Simulation summary

Q: What does LDA give for a sheet of GeSb2Se2Te2 (remark: doubtful)?
A: The electron affinity χ is 4.38 eV.

Task: estimate the WC result for a 2D sheet of CdSeMoO₆ (in-plane ε_xx = ε_yy = -3%).
Answer: electron affinity χ 5.38 eV

Q: What does PBE give for a 2D sheet of GST124 (GeSb₂Te₄) (remark: doubtful)?
A: The electron affinity χ is 4.25 eV.

Q: What does PBE give for a sheet of SnS2?
A: The electron affinity χ is 5.23 eV.

Q: What does PBEsol give for a sheet of H2ZnO2 (+1% biaxial strain in its plane)?
A: The electron affinity χ is 1.55 eV.

Task: estimate the PBEsol result for a 2D sheet of GeCrTe₃ (in-plane ε_xx = ε_yy = +3.2%).
Answer: electron affinity χ 4.69 eV

Q: What does PBE give for a 2D sheet of TiSnF₈ (in-plane ε_xx = ε_yy = +2%)?
A: The electron affinity χ is 6.71 eV.

Q: What does HSE06@PBE give for a 2D sheet of ZrSnS₄?
A: The electron affinity χ is 5.98 eV.

Task: estimate the PBEsol result for a sheet of CaZnCl4.
Answer: electron affinity χ 3.69 eV

Task: estimate the PW91 result for a 2D sheet of ZrAsBr (uniaxial strain ε_yy = +2.4%, y in-plane and ⊥ shortest lattice vector) (remark: doubtful).
Answer: electron affinity χ 3.61 eV

Task: estimate the PBE+SOC result for a 2D sheet of thallium(I) oxide (Tl₂O).
Answer: electron affinity χ 3.64 eV

Task: estimate the PBEsol result for a sheet of GaAsP2 (+0.75% uniaxial strain along a shortest lattice vector) (remark: doubtful).
Answer: electron affinity χ 5.19 eV